Relaxed structures from a DFT study of GaMe3 adsorbed on AlN(0001), with OH on three in four of the top Al atoms and H2O on the rest

They can include metastable forms and reference structures, such as a clean host or a free molecule. Learned potentials proposed many of the starting structures, and made any amorphous part.

A slab (Al48C3GaH33N48O12), relaxed in r2SCAN+rVV10 with the first 57 atoms held:
145
Lattice="10.7517 0 0 -5.3759 9.3113 0 0 0 32" pbc="T T F"
H 1.787 0.009 5.001
H -0.886 1.552 5
H 1.787 3.095 5.001
H 7.163 3.113 5
H 4.49 4.656 5.001
H 1.786 6.216 5.001
H 7.163 6.199 5.001
H -0.886 7.76 5.001
H 1.787 9.302 5.001
N 7.169 0.002 6.023
N 4.48 1.552 6.023
N 9.854 1.552 6.022
N 1.793 3.105 6.023
N 7.169 3.102 6.023
N -0.896 4.656 6.023
N 4.478 4.656 6.023
N -3.583 6.209 6.023
N 1.793 6.206 6.023
N -0.898 7.76 6.023
N 4.48 7.759 6.023
N -3.583 9.31 6.023
Al 3.62 0.064 6.588
Al 0.896 1.552 6.617
Al 6.199 1.552 6.587
Al 3.621 3.04 6.587
Al -1.756 3.167 6.588
Al 0.823 4.655 6.587
Al 6.272 4.655 6.618
Al -1.755 6.144 6.587
Al 3.62 6.271 6.587
Al 0.896 7.76 6.617
Al 6.199 7.759 6.587
Al 3.621 9.248 6.588
N 3.584 0 8.482
N 8.96 0 8.482
N 0.896 1.552 8.482
N 6.272 1.552 8.482
N -1.792 3.104 8.482
N 3.584 3.104 8.482
N 0.896 4.656 8.482
N 6.272 4.656 8.482
N -1.792 6.207 8.482
N 3.584 6.207 8.482
N -4.48 7.759 8.482
N 0.896 7.759 8.482
Al 1.792 0 9.071
Al 7.168 0 9.071
Al -0.896 1.552 9.071
Al 4.48 1.552 9.071
Al 1.792 3.104 9.071
Al 7.168 3.104 9.071
Al -0.896 4.656 9.071
Al 4.48 4.656 9.071
Al -3.584 6.207 9.071
Al 1.792 6.207 9.071
Al -0.896 7.759 9.071
Al 4.48 7.759 9.071
N 9.849 1.561 10.945
N -3.578 6.197 10.95
N 4.489 7.754 10.947
N 1.794 9.302 10.948
N 1.782 0.004 10.951
N 4.48 1.552 10.954
N 1.793 3.105 10.956
N 7.163 3.11 10.952
N -0.888 4.657 10.964
N 4.485 4.655 10.953
N 1.788 6.208 10.955
N -0.898 7.763 10.953
Al 6.28 1.55 11.547
Al 3.596 9.307 11.547
Al 3.575 0.002 11.553
Al 0.882 1.561 11.563
Al 3.586 3.109 11.57
Al 8.952 3.113 11.578
Al 0.903 4.655 11.593
Al 6.271 4.659 11.589
Al -1.79 6.207 11.58
Al 3.585 6.207 11.566
Al -4.471 7.744 11.56
Al 0.89 7.754 11.569
N 3.553 0.016 13.44
N 6.283 1.528 13.425
N 0.859 1.557 13.433
N 3.587 6.212 13.437
N -4.451 7.736 13.44
N 0.881 7.763 13.449
N 3.6 9.296 13.415
N 3.598 3.098 13.458
N 8.935 3.123 13.461
N 0.922 4.651 13.494
N 6.268 4.663 13.472
N -1.78 6.216 13.462
Al 1.758 0.006 13.983
Al 4.486 1.544 13.988
Al 4.5 7.747 14.04
Al 1.817 9.294 13.979
Al 9.816 1.556 14.061
Al 1.798 3.071 14.084
Al 7.142 3.095 14.08
Al -0.883 4.655 14.072
Al 4.473 4.669 14.082
Al -3.569 6.197 14.106
Al 1.806 6.227 14.079
Al -0.909 7.773 14.066
O 1.489 0.042 15.808
O 4.672 1.315 15.805
O 9.556 1.421 15.789
O 1.795 2.709 15.801
O 6.775 2.869 15.783
O -1.014 4.642 15.822
O 4.268 4.791 15.817
O 1.871 6.472 15.824
O 4.721 7.912 15.774
O -0.827 8.101 15.79
O 2.001 9.131 15.814
O -3.345 6.095 15.882
H 4.668 0.295 16.005
H -2.489 5.611 15.998
H -4.759 8.853 16.017
H 8.221 0.277 16.092
H 1.457 0.993 16.104
H 5.52 1.767 16.087
H 2.005 8.15 16.061
H 2.597 5.984 16.239
H -1.141 2.244 16.287
H 2.458 3.148 16.343
H -0.279 4.987 16.339
H 4.763 7.127 16.331
H 4.938 4.384 16.374
H 7.188 3.369 16.494
H -1.404 7.707 16.453
H 8.383 3.9 17.975
H 4.436 6.136 18.044
Ga 7.082 6.189 18.012
H -2.399 8.482 18.091
H -1.239 7.154 18.349
H 6.676 3.606 18.414
H 5.016 7.784 18.372
C 7.511 4.308 18.498
C 5.238 6.723 18.499
C -2.265 7.49 18.528
H 7.781 4.322 19.559
H 5.189 6.514 19.573
H -2.35 7.618 19.612

A slab (Al48C3GaH33N48O12), relaxed in r2SCAN+rVV10 with the first 57 atoms held:
145
Lattice="10.7517 0 0 -5.3759 9.3113 0 0 0 32" pbc="T T F"
H 1.787 0.009 5.001
H -0.886 1.552 5
H 1.787 3.095 5.001
H 7.163 3.113 5
H 4.49 4.656 5.001
H 1.786 6.216 5.001
H 7.163 6.199 5.001
H -0.886 7.76 5.001
H 1.787 9.302 5.001
N 7.169 0.002 6.023
N 4.48 1.552 6.023
N 9.854 1.552 6.022
N 1.793 3.105 6.023
N 7.169 3.102 6.023
N -0.896 4.656 6.023
N 4.478 4.656 6.023
N -3.583 6.209 6.023
N 1.793 6.206 6.023
N -0.898 7.76 6.023
N 4.48 7.759 6.023
N -3.583 9.31 6.023
Al 3.62 0.064 6.588
Al 0.896 1.552 6.617
Al 6.199 1.552 6.587
Al 3.621 3.04 6.587
Al -1.756 3.167 6.588
Al 0.823 4.655 6.587
Al 6.272 4.655 6.618
Al -1.755 6.144 6.587
Al 3.62 6.271 6.587
Al 0.896 7.76 6.617
Al 6.199 7.759 6.587
Al 3.621 9.248 6.588
N 3.584 0 8.482
N 8.96 0 8.482
N 0.896 1.552 8.482
N 6.272 1.552 8.482
N -1.792 3.104 8.482
N 3.584 3.104 8.482
N 0.896 4.656 8.482
N 6.272 4.656 8.482
N -1.792 6.207 8.482
N 3.584 6.207 8.482
N -4.48 7.759 8.482
N 0.896 7.759 8.482
Al 1.792 0 9.071
Al 7.168 0 9.071
Al -0.896 1.552 9.071
Al 4.48 1.552 9.071
Al 1.792 3.104 9.071
Al 7.168 3.104 9.071
Al -0.896 4.656 9.071
Al 4.48 4.656 9.071
Al -3.584 6.207 9.071
Al 1.792 6.207 9.071
Al -0.896 7.759 9.071
Al 4.48 7.759 9.071
N 1.782 0.006 10.945
N 9.848 1.554 10.942
N -3.579 6.198 10.945
N 4.483 1.555 10.955
N 1.797 3.104 10.958
N 7.161 3.111 10.951
N -0.88 4.651 10.951
N 4.479 4.655 10.958
N 1.791 6.211 10.966
N -0.895 7.762 10.951
N 4.481 7.75 10.951
N 1.791 9.308 10.955
Al 3.576 0.008 11.545
Al 6.275 7.749 11.549
Al 0.881 1.562 11.556
Al 6.275 1.557 11.569
Al -1.796 3.111 11.563
Al 3.59 3.103 11.59
Al 0.905 4.652 11.596
Al 6.267 4.659 11.582
Al -1.785 6.194 11.555
Al 3.587 6.203 11.587
Al 0.892 7.761 11.57
Al 3.592 9.306 11.556
N 3.552 0.005 13.421
N 0.856 1.557 13.423
N 8.946 3.119 13.43
N -1.768 6.191 13.425
N -4.462 7.746 13.421
N 3.592 9.293 13.43
N 6.287 1.549 13.458
N 3.602 3.092 13.482
N 0.926 4.647 13.496
N 6.263 4.672 13.459
N 3.586 6.204 13.481
N 0.873 7.777 13.463
Al 1.756 0.008 13.965
Al 7.184 0.003 14.003
Al 9.814 1.561 14.05
Al -0.929 7.758 13.983
Al 4.489 1.522 14.079
Al 1.798 3.061 14.083
Al 7.169 3.123 14.065
Al -0.887 4.637 14.089
Al 4.479 4.657 14.1
Al -3.562 6.207 14.054
Al 1.792 6.223 14.078
Al 4.505 7.755 14.066
O 1.512 0.06 15.793
O 4.488 1.092 15.78
O 9.538 1.501 15.781
O 1.792 2.664 15.797
O 6.94 3.272 15.796
O -0.966 4.5 15.825
O -3.372 6.391 15.804
O 1.741 6.56 15.8
O -1.213 7.814 15.799
O 4.688 7.935 15.806
O 1.992 9.106 15.834
O 4.561 4.617 15.889
H -2.092 7.329 16.009
H 1.959 8.098 16.034
H -4.738 8.905 16.021
H 8.226 0.182 16.137
H 1.511 1.034 16.055
H 5.423 4.179 16.082
H -1.204 8.777 16.083
H -0.974 2.325 16.227
H -3.095 5.567 16.228
H 4.916 7.154 16.325
H 5.043 1.565 16.408
H 7.594 2.894 16.389
H 2.511 2.965 16.36
H -0.347 5.001 16.362
H 2.113 5.999 16.492
H 1.438 4.317 17.619
Ga 4.069 4.755 18
H 6.073 6.426 18.028
H 5.741 2.749 18.099
H 4.07 2.155 18.227
C 2.092 4.887 18.282
H 1.7 5.902 18.385
C 4.75 2.963 18.507
H 4.576 7.271 18.461
C 5.122 6.33 18.556
H 1.987 4.423 19.27
H 4.845 2.93 19.596
H 5.358 6.204 19.617

A slab (Al48C3GaH33N48O12), relaxed in r2SCAN+rVV10 with the first 57 atoms held:
145
Lattice="10.7517 0 0 -5.3759 9.3113 0 0 0 32" pbc="T T F"
H 1.787 0.009 5.001
H -0.886 1.552 5
H 1.787 3.095 5.001
H 7.163 3.113 5
H 4.49 4.656 5.001
H 1.786 6.216 5.001
H 7.163 6.199 5.001
H -0.886 7.76 5.001
H 1.787 9.302 5.001
N 7.169 0.002 6.023
N 4.48 1.552 6.023
N 9.854 1.552 6.022
N 1.793 3.105 6.023
N 7.169 3.102 6.023
N -0.896 4.656 6.023
N 4.478 4.656 6.023
N -3.583 6.209 6.023
N 1.793 6.206 6.023
N -0.898 7.76 6.023
N 4.48 7.759 6.023
N -3.583 9.31 6.023
Al 3.62 0.064 6.588
Al 0.896 1.552 6.617
Al 6.199 1.552 6.587
Al 3.621 3.04 6.587
Al -1.756 3.167 6.588
Al 0.823 4.655 6.587
Al 6.272 4.655 6.618
Al -1.755 6.144 6.587
Al 3.62 6.271 6.587
Al 0.896 7.76 6.617
Al 6.199 7.759 6.587
Al 3.621 9.248 6.588
N 3.584 0 8.482
N 8.96 0 8.482
N 0.896 1.552 8.482
N 6.272 1.552 8.482
N -1.792 3.104 8.482
N 3.584 3.104 8.482
N 0.896 4.656 8.482
N 6.272 4.656 8.482
N -1.792 6.207 8.482
N 3.584 6.207 8.482
N -4.48 7.759 8.482
N 0.896 7.759 8.482
Al 1.792 0 9.071
Al 7.168 0 9.071
Al -0.896 1.552 9.071
Al 4.48 1.552 9.071
Al 1.792 3.104 9.071
Al 7.168 3.104 9.071
Al -0.896 4.656 9.071
Al 4.48 4.656 9.071
Al -3.584 6.207 9.071
Al 1.792 6.207 9.071
Al -0.896 7.759 9.071
Al 4.48 7.759 9.071
N 1.783 0.009 10.945
N 9.846 1.56 10.948
N 7.172 6.196 10.946
N 4.483 7.755 10.942
N 4.485 1.554 10.955
N 1.797 3.104 10.957
N 7.166 3.109 10.957
N -0.884 4.651 10.954
N 4.483 4.653 10.954
N 1.788 6.21 10.961
N -0.898 7.761 10.954
N 1.788 9.305 10.954
Al 3.576 0.01 11.547
Al 6.275 7.75 11.543
Al 3.59 9.306 11.55
Al 0.881 1.563 11.558
Al 6.277 1.556 11.572
Al -1.795 3.116 11.585
Al 3.591 3.103 11.588
Al 0.902 4.65 11.592
Al 6.269 4.656 11.587
Al -1.787 6.193 11.56
Al 3.589 6.206 11.566
Al 0.89 7.758 11.569
N 3.551 0.007 13.427
N 0.858 1.558 13.428
N -1.772 6.19 13.435
N 3.591 6.214 13.439
N -4.462 7.748 13.41
N 3.589 9.293 13.419
N 6.29 1.542 13.46
N -1.798 3.132 13.473
N 3.603 3.089 13.477
N 0.921 4.646 13.489
N 6.268 4.664 13.466
N 0.87 7.766 13.467
Al 1.754 0.004 13.962
Al 9.817 1.553 14.049
Al -0.931 7.76 13.985
Al 1.809 9.303 13.999
Al 4.491 1.525 14.08
Al 1.802 3.067 14.084
Al 7.158 3.117 14.096
Al -0.879 4.654 14.114
Al 4.477 4.667 14.089
Al -3.57 6.207 14.055
Al 1.813 6.216 14.051
Al 4.504 7.753 14.052
O 1.509 0.049 15.793
O 4.524 1.131 15.794
O 9.495 1.387 15.758
O 1.756 2.684 15.801
O 6.945 3.211 15.828
O 4.354 4.807 15.831
O 1.817 6.438 15.801
O -3.384 6.452 15.786
O -1.193 7.821 15.805
O 4.689 7.879 15.802
O 2.01 9.075 15.83
O -0.734 4.742 15.895
H -2.069 7.329 16.022
H 2.001 8.085 16.046
H -4.723 8.864 16.028
H 8.258 0.173 16.098
H 1.5 1.014 16.07
H 0.088 5.226 16.098
H -1.184 8.777 16.099
H 4.892 7.032 16.221
H 5.206 1.565 16.319
H 5.038 4.34 16.326
H 2.523 5.973 16.271
H -0.91 1.993 16.422
H 7.595 2.788 16.395
H 2.419 3.078 16.375
H 7.441 5.69 16.373
H 7.013 4.601 17.992
H 0.141 2.172 18.072
Ga -1.093 4.505 18.051
H 0.335 6.684 18.124
H 9.155 1.895 18.349
H 1.37 5.274 18.387
H -3.077 6.197 18.42
C -0.771 2.595 18.501
C -2.924 5.12 18.503
C 0.385 5.699 18.592
H -0.601 2.629 19.583
H 7.723 4.87 19.565
H 0.317 5.845 19.674

A slab (Al48C3GaH33N48O12), relaxed in r2SCAN+rVV10 with the first 57 atoms held:
145
Lattice="10.7517 0 0 -5.3759 9.3113 0 0 0 32" pbc="T T F"
H 1.787 0.009 5.001
H -0.886 1.552 5
H 1.787 3.095 5.001
H 7.163 3.113 5
H 4.49 4.656 5.001
H 1.786 6.216 5.001
H 7.163 6.199 5.001
H -0.886 7.76 5.001
H 1.787 9.302 5.001
N 7.169 0.002 6.023
N 4.48 1.552 6.023
N 9.854 1.552 6.022
N 1.793 3.105 6.023
N 7.169 3.102 6.023
N -0.896 4.656 6.023
N 4.478 4.656 6.023
N -3.583 6.209 6.023
N 1.793 6.206 6.023
N -0.898 7.76 6.023
N 4.48 7.759 6.023
N -3.583 9.31 6.023
Al 3.62 0.064 6.588
Al 0.896 1.552 6.617
Al 6.199 1.552 6.587
Al 3.621 3.04 6.587
Al -1.756 3.167 6.588
Al 0.823 4.655 6.587
Al 6.272 4.655 6.618
Al -1.755 6.144 6.587
Al 3.62 6.271 6.587
Al 0.896 7.76 6.617
Al 6.199 7.759 6.587
Al 3.621 9.248 6.588
N 3.584 0 8.482
N 8.96 0 8.482
N 0.896 1.552 8.482
N 6.272 1.552 8.482
N -1.792 3.104 8.482
N 3.584 3.104 8.482
N 0.896 4.656 8.482
N 6.272 4.656 8.482
N -1.792 6.207 8.482
N 3.584 6.207 8.482
N -4.48 7.759 8.482
N 0.896 7.759 8.482
Al 1.792 0 9.071
Al 7.168 0 9.071
Al -0.896 1.552 9.071
Al 4.48 1.552 9.071
Al 1.792 3.104 9.071
Al 7.168 3.104 9.071
Al -0.896 4.656 9.071
Al 4.48 4.656 9.071
Al -3.584 6.207 9.071
Al 1.792 6.207 9.071
Al -0.896 7.759 9.071
Al 4.48 7.759 9.071
N 4.485 1.554 10.948
N 9.848 1.554 10.947
N -0.896 7.76 10.949
N 4.484 7.753 10.949
N 1.779 0.005 10.952
N 1.795 3.104 10.956
N 7.164 3.113 10.95
N -0.886 4.649 10.954
N 4.484 4.656 10.956
N -3.582 6.205 10.952
N 1.788 6.208 10.958
N 1.794 9.306 10.956
Al 3.578 0.008 11.539
Al 0.881 1.564 11.561
Al 6.277 1.56 11.56
Al 3.591 3.103 11.575
Al 8.953 3.107 11.577
Al 0.901 4.653 11.59
Al 6.273 4.66 11.588
Al -1.788 6.195 11.559
Al 3.585 6.208 11.575
Al 0.893 7.756 11.563
Al 6.269 7.751 11.57
Al 3.596 9.303 11.56
N 3.558 0.006 13.412
N 6.288 1.549 13.44
N 0.864 1.565 13.433
N -1.771 6.195 13.431
N 3.596 9.287 13.439
N 3.605 3.088 13.458
N 8.945 3.108 13.452
N 0.919 4.648 13.487
N 6.277 4.674 13.47
N 3.58 6.214 13.45
N -4.477 7.756 13.462
N 0.874 7.766 13.453
Al 1.765 0.014 13.963
Al -0.922 7.762 13.972
Al 1.803 9.309 13.976
Al 4.496 1.526 14.06
Al 9.821 1.551 14.065
Al 1.808 3.08 14.067
Al 7.162 3.113 14.095
Al -0.89 4.635 14.091
Al 4.479 4.66 14.062
Al -3.558 6.213 14.085
Al 1.796 6.216 14.072
Al 4.485 7.751 14.103
O 1.766 0.22 15.776
O 4.559 1.177 15.784
O 9.591 1.352 15.79
O 1.853 2.733 15.807
O 6.932 3.128 15.828
O -0.98 4.511 15.829
O 4.342 4.79 15.804
O -3.333 6.449 15.824
O 1.748 6.469 15.82
O -1.136 7.868 15.8
O 1.922 9.069 15.79
O 4.558 7.616 15.888
H 1.803 1.246 15.985
H -2.015 7.41 16.029
H 1.904 8.075 16.025
H 4.625 6.649 16.052
H -1.113 8.838 16.067
H 8.097 0.185 16.18
H 5.301 1.581 16.251
H -0.873 2.086 16.345
H 2.593 3.115 16.293
H 5.037 4.369 16.326
H -0.308 4.966 16.344
H -3.005 5.66 16.275
H 2.422 6.005 16.332
H 7.713 3.076 16.384
H -4.242 9.096 16.381
Ga 4.629 8.019 18.031
H 0.661 0.98 18.095
H 5.867 5.741 18.079
H 8.057 0.476 18.284
H 2.007 8.145 18.303
H -3.614 8.907 18.313
H 4.147 5.475 18.419
C -4.632 9.268 18.469
C 4.988 6.152 18.58
C 2.872 8.752 18.578
H 0.618 0.026 19.556
H 5.199 6.157 19.654
H 2.918 8.749 19.673

A slab (Al48H24N48O12), relaxed in r2SCAN+rVV10 with the first 57 atoms held:
132
Lattice="10.7517 0 0 -5.3759 9.3113 0 0 0 28" pbc="T T F"
H 1.787 0.009 5.001
H -0.886 1.552 5
H 1.787 3.095 5.001
H 7.163 3.113 5
H 4.49 4.656 5.001
H 1.786 6.216 5.001
H 7.163 6.199 5.001
H -0.886 7.76 5.001
H 1.787 9.302 5.001
N 7.169 0.002 6.023
N 4.48 1.552 6.023
N 9.854 1.552 6.022
N 1.793 3.105 6.023
N 7.169 3.102 6.023
N -0.896 4.656 6.023
N 4.478 4.656 6.023
N -3.583 6.209 6.023
N 1.793 6.206 6.023
N -0.898 7.76 6.023
N 4.48 7.759 6.023
N -3.583 9.31 6.023
Al 3.62 0.064 6.588
Al 0.896 1.552 6.617
Al 6.199 1.552 6.587
Al 3.621 3.04 6.587
Al -1.756 3.167 6.588
Al 0.823 4.655 6.587
Al 6.272 4.655 6.618
Al -1.755 6.144 6.587
Al 3.62 6.271 6.587
Al 0.896 7.76 6.617
Al 6.199 7.759 6.587
Al 3.621 9.248 6.588
N 3.584 0 8.482
N 8.96 0 8.482
N 0.896 1.552 8.482
N 6.272 1.552 8.482
N -1.792 3.104 8.482
N 3.584 3.104 8.482
N 0.896 4.656 8.482
N 6.272 4.656 8.482
N -1.792 6.207 8.482
N 3.584 6.207 8.482
N -4.48 7.759 8.482
N 0.896 7.759 8.482
Al 1.792 0 9.071
Al 7.168 0 9.071
Al -0.896 1.552 9.071
Al 4.48 1.552 9.071
Al 1.792 3.104 9.071
Al 7.168 3.104 9.071
Al -0.896 4.656 9.071
Al 4.48 4.656 9.071
Al -3.584 6.207 9.071
Al 1.792 6.207 9.071
Al -0.896 7.759 9.071
Al 4.48 7.759 9.071
N 1.783 0.007 10.948
N 9.849 1.558 10.946
N 7.163 3.109 10.95
N -3.577 6.197 10.948
N 4.485 7.753 10.944
N 4.481 1.553 10.956
N 1.793 3.108 10.958
N -0.886 4.654 10.96
N 4.484 4.656 10.953
N 1.787 6.208 10.961
N -0.897 7.763 10.952
N 1.793 9.302 10.953
Al 3.575 0.001 11.55
Al 6.28 1.552 11.549
Al 6.277 7.747 11.55
Al 0.882 1.563 11.561
Al 3.586 3.11 11.571
Al 8.953 3.112 11.575
Al 0.899 4.656 11.601
Al 6.272 4.657 11.587
Al -1.785 6.203 11.575
Al 3.586 6.208 11.57
Al 0.889 7.755 11.575
Al 3.596 9.304 11.552
N 3.553 0.014 13.436
N 6.282 1.531 13.432
N 0.862 1.56 13.431
N 3.59 6.213 13.444
N -4.459 7.746 13.419
N 3.6 9.292 13.425
N 3.599 3.097 13.46
N 8.935 3.115 13.454
N 0.915 4.654 13.508
N 6.272 4.659 13.467
N -1.768 6.207 13.451
N 0.878 7.767 13.463
Al 1.756 0.003 13.973
Al 4.485 1.54 13.985
Al 1.818 9.297 13.983
Al 9.82 1.555 14.056
Al 1.798 3.073 14.084
Al 7.149 3.098 14.079
Al -0.899 4.646 14.096
Al 4.48 4.67 14.084
Al -3.562 6.21 14.079
Al 1.808 6.227 14.082
Al -0.916 7.766 14.062
Al 4.508 7.75 14.058
O 1.522 0.069 15.805
O 4.675 1.26 15.802
O 9.586 1.431 15.789
O 1.821 2.711 15.804
O 6.824 2.909 15.805
O -1.058 4.522 15.841
O 4.302 4.753 15.826
O -3.473 6.326 15.821
O 1.896 6.5 15.826
O 4.732 7.89 15.807
O -0.92 8.05 15.816
O 2 9.103 15.819
H 4.625 0.231 15.996
H 2.016 8.1 16.033
H -4.722 8.888 16.024
H 8.216 0.236 16.109
H 1.491 1.03 16.08
H 5.512 1.677 16.125
H -2.818 5.719 16.191
H 2.647 6.045 16.236
H 5.047 7.071 16.214
H -1.727 7.739 16.25
H -1.028 2.264 16.256
H 2.501 3.154 16.322
H 5.042 4.391 16.324
H 7.479 3.222 16.433
H -0.386 4.954 16.377
